First-principles data

With DFT (r2SCAN), we obtain for Rb₂ZnPo₂ [Ibam] a lattice constant a of 7.715 Å, a length of lattice vector b of 14.96 Å, a lattice parameter c of 7.267 Å, a crystallographic density Dx of 5.181 g cm⁻³ and an average nearest-neighbor distance of 3.156 Å.

Calculations on In₂BiTe [P4/mmm] (on the lattice of In2BiSe) with optB86b-vdW yield a computed band-gap energy of 0.00 eV.

Calculations on Ba₂LaRuO₆ [R3̄] (-0.8% uniaxial strain along [1-100]) with hybrid DFT (HSE06) yield a net magnetization of 0.30 Bohr magnetons per atom.

Calculations on Sc3SnN2 [P63/mmc] (at 6 GPa) with MS0 (remark: doubtful) yield an optical constant k at λ = 589 nm of 2.974.

With EAM (force field), we obtain for Ti₂W₇ [P3̄m1] (+1.2% uniaxial strain along [1-100]) a strain energy Es of 2.335 meV/atom and a uniaxial tensile stress (negative in compression) of 3.797 GPa.

Calculations on CaAgAs [P6̄2m] with MS-PBEl yield a structural energy difference relative to the P63mc form of -23.52 meV/atom.

With MACE-MPA-0 (machine-learned potential), we obtain for TaNi₇ [Fm3̄m] a volume per atom of 11.7 A^3/atom.

With hybrid DFT (HSE06), we obtain for Co₄CuIn₅ [P4/mmm] (remark: doubtful: it includes the strain energy of another functional's geometry) a formation energy from the elements of 0.12 eV/atom.

Calculations on Ruddlesden-Popper Ba2SnO4 [I4/mmm] (+3% shear strain between [110] and [001]) with hybrid DFT (HSE06) yield a computed direct band gap of 4.782 eV, a strain energy Es of 2.138 meV/atom and a shear stress τ of 1.396 GPa.

Calculations on Sc₃Y₂Al₂N₇ [R3m] with PET-OMAD-S (machine-learned potential) yield a volume per atom of 11.2 A^3/atom.

With DFT (r2SCAN), we obtain for Cu3AsSe4 [I-42m] (+1% biaxial strain in the (110) plane) a DOS within ~0.2 eV of EF of 0.276 states/eV per atom, a strain energy Es of 1.406 meV/atom and an average of the two in-plane principal stresses (tension taken as positive) of 1.104 GPa.

With DFT (r2SCAN), we obtain for ordered Hg₀.₃₇₅Mg₀.₆₂₅S₀.₈₇₅Se₀.₁₂₅ [P3m1] (+2% biaxial strain in the (0001) plane, other dimensions held) an electron effective mass of 0.18 m_e.

Calculations on ordered Ba₀.₅Ca₀.₅Rh₂In [P2/m] (+1.2% biaxial strain in the (001) plane) with DFT (r2SCAN) yield a longest In bond length in the first coordination shell of 2.708 Å and a relative change in the (001) interplanar spacing of -1.077 %.

Calculations on InGa5P2As4 [P3m1] with N12 yield a volume per atom of 22.4 A^3/atom.

Calculations on CaSn₂Se₃ [P3̄m1] with DFT (r2SCAN) yield a crystallographic density Dx of 5.205 g cm⁻³, an average nearest-neighbor distance of 2.999 Å, a lattice constant a of 4.252 Å, a lattice parameter c of 10.48 Å and a mean distance between the selenium site and the 6 closest atoms of 3.013 Å.

Calculations on Ti₂ZrSeTe₅ [P3m1] with rev-vdW-DF2 yield a formation energy from the elements of -0.84 eV/atom.